Computed values

scheelite ZrGeO4
functional: HSE06
calculated minimum direct band gap: 5.994 eV